formula  space group  system  functional  result
B2HoRh3  P6/mmm, #191  -  DFT (r2SCAN)  permittivity at 633 nm (ε1) -2.2; permittivity at 633 nm (ε2) 16
Al3Sc12Y  P4/mmm, #123  -  DFT (r2SCAN)  elastic constant (C11) 90.0 GPa; elastic constant (C12) 43.3 GPa; elastic constant (C13) 43.0 GPa; elastic constant (C33) 105 GPa; elastic constant (C44) 49.1 GPa; elastic constant (C66) 50.0 GPa
CHfSbTi  P63mc, #186  121Sb Mössbauer spectrum  DFT (r2SCAN)  isomer shift against InSb (Sb) 0.22 mm/s; quadrupole coupling (Sb) 9.22 mm/s; field gradient Vzz (Sb) -21.0 ×10²¹ V/m²; field gradient's asymmetry (Sb) 0.00
Ir4Mg3W  P4/mmm, #123  -  DFT (r2SCAN)  interband ε2 (3 eV) 21; interband ε2 (5 eV) 8.8
LaYb4O(BO3)3  Cm  -  DFT (r2SCAN)  electrons per atom (filled shells, Yb 4f) 13.8; band centre from the valence band top (filled shells, Yb 4f) -0.17 eV; electrons per atom (filled shells, B 2p) 1.1; band centre from the valence band top (filled shells, B 2p) -8.88 eV; electrons per atom (filled shells, O 2p) 4.9; band centre from the valence band top (filled shells, O 2p) -7.08 eV
Mg5STe4  I-4m2, #119  -  r2SCAN+rVV10  bulk modulus 42 GPa
Mg3TaIr4  P4/mmm  -  DFT (r2SCAN)  absorption of a small sphere in water (400 to 700 nm) 13 μm²/μm³; absorption of a small sphere in water (700 to 1350 nm) 5.9 μm²/μm³
NaCd2GaTe4  I-42m  -  r2SCAN+rVV10  electron density of states mass 0.14 m_e; effective density of conduction states at 300 K 1.3e+18 per cm³; distance to the next conduction band 1.22 eV; hole mass 0.53 m_e; hole density of states mass 0.53 m_e; effective density of valence states at 300 K 9.6e+18 per cm³
BaInPd2Sn  P4/nmm, #129  -  DFT (r2SCAN)  states at Fermi level with spin-orbit coupling 0.45 per eV per atom
C6H10CuN2O6S  P-1, #2  -  r2SCAN+rVV10 shifted to the HSE06 gap  refractive index at long wavelengths 1.64; electronic permittivity 2.69; refractive index at 589 nm 1.66; birefringence at long wavelengths 0.204; birefringence at 589 nm 0.213; Abbe number 39
H13N3O8S2  C2, #5  -  r2SCAN+rVV10  hole mass (along b) 23 m_e
GaSn3Sr3  C2/m, #12  -  DFT (r2SCAN)  states at the Fermi level per eV per atom of its element (Sr 4d) 0.28; states at the Fermi level per eV per atom of its element (Ga 4s) 0.055; states at the Fermi level per eV per atom of its element (Ga 4p) 0.18; states at the Fermi level per eV per atom of its element (Sn 5s) 0.023; states at the Fermi level per eV per atom of its element (Sn 5p) 0.20
AgCa2Sn3  Cm, #8  -  DFT (r2SCAN)  field gradient Vzz (Ag) -1.62 ×10²¹ V/m²; field gradient's asymmetry (Ag) 0.93
Al2Au8Mg  P-1, #2  -  DFT (r2SCAN)  states at Fermi level with spin-orbit coupling 0.22 per eV per atom
CaIrGaSn  Cmc21  -  DFT (r2SCAN)  bulk modulus 78 GPa
CaF6NiSr  P-31c, #163  -  r2SCAN+U  energy above hull 71 meV/atom; density 3.62 g/cm³